Mg_i in amorphous Ni50Zr50, relaxed from the largest voids, site-averaged
functional: r2SCAN
remark: a learned potential made the glass
Bader charge of Mg at the transition state of the easiest hop: 1.37 e
Bader volume of Mg at the transition state of the easiest hop: 6.8 Å³
magnetic moment on Mg at the transition state for the lowest-energy-barrier hop: 0 μ_B
Mg nearest-neighbor distance in the transition state of the easiest hop: 2.46 Å

rhodium silicide (RhSi) (space group Pnma), point defect Mg_Si
functional: r2SCAN
Bader charge on Mg: 1.58 e
local magnetic moment on Mg: 0 μ_B
V_rel: 4.2 Å³
minimum Mg-Rh distance: 2.51 Å
minimum Mg-Si distance: 2.71 Å

magnesium oxide (MgO), Ga_Mg–H_i complex, in the q = 0 charge state
functional: r2SCAN
Mg Bader charge averaged over 2 atoms located 4.0 Å from the center of the defect: 1.66 e

Mg_i in amorphous Y2O3, total cell charge +2, mean over cells of the lowest-energy site
functional: r2SCAN
remark: a learned potential made the glass
Bader charge of Mg: 1.73 e
net spin magnetization: 0.0 μ_B

monoclinic HfO2 (space group P21/c), Mg on Hf's site next to S on O's site, charge 0, on the O site with 3 Hf at 2.04 to 2.14 Å, atom: Mg with 6 O at 1.96 to 2.39 Å and 1 S at 2.66 Å, part of the defect
functional: r2SCAN
net Bader charge on Mg in the ground state: 1.70 e